DFT results

Task: estimate the r2SCAN+rVV10 result for LiPdCuSn (space group F-43m, #216).
Answer: theoretical density 8.21 g cm⁻³, energy relative to competing phases 50 meV/atom, cohesive energy (E_coh) 3.80 eV atom⁻¹ and DOS at the Fermi level 0.30 per eV per atom

Q: What does r²SCAN give for L10 CuAu?
A: The theoretical density is 14.89 g cm⁻³, the energy relative to competing phases is -7 meV/atom, the cohesive energy (E_coh) is 3.71 eV atom⁻¹ and the DOS at the Fermi level is 0.28 per eV per atom.
When CuAu (tetra-auricupride, P4/mmm) is measured, the density is 15.03 g/cm³.

Task: estimate the r²SCAN result for Sc2GeC (space group P63/mmc, #194).
Answer: theoretical density 4.35 g cm⁻³, energy relative to competing phases 26 meV/atom, cohesive energy (E_coh) 5.64 eV atom⁻¹ and DOS at the Fermi level 0.17 per eV per atom

Q: What does r²SCAN give for Rh2HfSn (space group I4/mmm, #139)?
A: The theoretical density is 12.52 g cm⁻³, the energy relative to competing phases is 3 meV/atom, the cohesive energy (E_coh) is 5.96 eV atom⁻¹ and the DOS at the Fermi level is 0.30 per eV per atom.

Task: estimate the r²SCAN result for Hf4TaCu3Tl (space group Cmcm, #63).
Answer: theoretical density 12.82 g cm⁻³, energy relative to competing phases 77 meV/atom, cohesive energy (E_coh) 5.30 eV atom⁻¹ and DOS at the Fermi level 0.65 per eV per atom

Task: estimate the r²SCAN result for RbNa2 (space group P63/mmc, #194).
Answer: theoretical density 1.36 g cm⁻³, energy relative to competing phases 2 meV/atom, cohesive energy (E_coh) 0.96 eV atom⁻¹ and DOS at the Fermi level 0.57 per eV per atom

Task: estimate the r²SCAN result for NbVO5 (space group Pnma, #62).
Answer: theoretical density 3.22 g cm⁻³, energy relative to competing phases -26 meV/atom and cohesive energy (E_coh) 6.33 eV atom⁻¹

Q: What does r²SCAN give for Ba2PbB6O12 (space group R-3)?
A: The theoretical density is 4.36 g cm⁻³, the energy relative to competing phases is 6 meV/atom and the cohesive energy (E_coh) is 6.40 eV atom⁻¹.

Q: What does r²SCAN give for scandium digermanate (Sc2Ge2O7) (space group C2/c, #15)?
A: The theoretical density is 4.21 g cm⁻³, the energy relative to competing phases is 10 meV/atom and the cohesive energy (E_coh) is 6.01 eV atom⁻¹.

Q: What does r²SCAN give for Ti4Ni3Pd9 (space group P-6m2, #187)?
A: The theoretical density is 9.83 g cm⁻³, the energy relative to competing phases is 39 meV/atom, the cohesive energy (E_coh) is 4.92 eV atom⁻¹ and the DOS at the Fermi level is 0.25 per eV per atom.

Q: What does HSEsol give for PbCu16Be7Ge7SiTe32 (space group P1, #1)?
A: The theoretical density is 6.05 g cm⁻³ and the energy relative to competing phases is 22 meV/atom.

Q: What does r²SCAN give for Zr2Pb (space group Pnma, #62)?
A: The theoretical density is 9.35 g cm⁻³, the energy relative to competing phases is 12 meV/atom, the cohesive energy (E_coh) is 5.05 eV atom⁻¹ and the DOS at the Fermi level is 0.70 per eV per atom.

Task: estimate the r2SCAN+rVV10 result for MgHg2Cd8RuS12 (space group P1, #1).
Answer: theoretical density 5.09 g cm⁻³, energy relative to competing phases 149 meV/atom and cohesive energy (E_coh) 3.03 eV atom⁻¹

Q: What does r²SCAN give for lithium rhenate(VII) (LiReO4) (space group C2/m, #12)?
A: The theoretical density is 5.22 g cm⁻³, the energy relative to competing phases is 11 meV/atom and the cohesive energy (E_coh) is 5.40 eV atom⁻¹.
Measurements on LiReO4 (phase not stated) find a density of 4.61 g/cm³.

Task: estimate the r²SCAN result for NaFePt2 (space group Pnma, #62).
Answer: theoretical density 11.49 g cm⁻³, energy relative to competing phases 241 meV/atom, cohesive energy (E_coh) 4.38 eV atom⁻¹ and DOS at the Fermi level 0.38 per eV per atom

Task: estimate the r2SCAN+rVV10 result for CaCdGe2N4 (space group Pc, #7).
Answer: theoretical density 5.50 g cm⁻³, energy relative to competing phases 5 meV/atom and cohesive energy (E_coh) 4.37 eV atom⁻¹

Q: What does r²SCAN give for La4GeSe3 (space group I4/mmm, #139)?
A: The theoretical density is 6.15 g cm⁻³, the energy relative to competing phases is -4 meV/atom, the cohesive energy (E_coh) is 5.42 eV atom⁻¹ and the DOS at the Fermi level is 0.40 per eV per atom.

Task: estimate the r2SCAN+U+rVV10 result for Ni2VRe2SbO14 (space group P3, #143).
Answer: theoretical density 5.81 g cm⁻³ and energy relative to competing phases 73 meV/atom

Q: What does r²SCAN give for Ti7C6 (space group P-1, #2)?
A: The theoretical density is 4.74 g cm⁻³, the energy relative to competing phases is 1 meV/atom, the cohesive energy (E_coh) is 7.02 eV atom⁻¹ and the DOS at the Fermi level is 0.24 per eV per atom.

Task: estimate the r2SCAN+rVV10 result for Cu2GaAlTe4 (space group I-4, #82).
Answer: theoretical density 5.65 g cm⁻³, energy relative to competing phases 1 meV/atom and cohesive energy (E_coh) 3.49 eV atom⁻¹

Q: What does r2SCAN+rVV10 give for cubic SrVO3?
A: The theoretical density is 5.51 g cm⁻³, the energy relative to competing phases is -31 meV/atom, the cohesive energy (E_coh) is 6.20 eV atom⁻¹ and the DOS at the Fermi level is 0.27 per eV per atom.

Task: estimate the r2SCAN+rVV10 result for CrNb2Mo2O14 (space group Cm).
Answer: theoretical density 4.41 g cm⁻³, energy relative to competing phases 56 meV/atom and cohesive energy (E_coh) 5.90 eV atom⁻¹

Q: What does r²SCAN give for Ru5Si3 (space group Pbam, #55)?
A: The theoretical density is 9.52 g cm⁻³, the energy relative to competing phases is 38 meV/atom, the cohesive energy (E_coh) is 6.14 eV atom⁻¹ and the DOS at the Fermi level is 0.66 per eV per atom.

Task: estimate the r²SCAN result for Pt4CuAu4Hg3 (space group P3m1, #156).
Answer: theoretical density 18.17 g cm⁻³, energy relative to competing phases 159 meV/atom, cohesive energy (E_coh) 3.41 eV atom⁻¹ and DOS at the Fermi level 0.56 per eV per atom